DFT results

crystal, symmetry, functional, result
FePd4Cu5, P4/mmm, r²SCAN, average volume per atom 13.0 Å^3/atom
L21 Pd2ZrSn, -, r²SCAN, DOS at EF 0.41 per eV per atom
Ti4NbPd3, #123, r²SCAN, average net Bader charge per Ti atom 1.20 e; average net Bader charge per Nb atom -0.61 e; average net Bader charge per Pd atom -1.40 e
Li3TlPa4S12, #204, r²SCAN, formation energy from the elements -1.60 eV/atom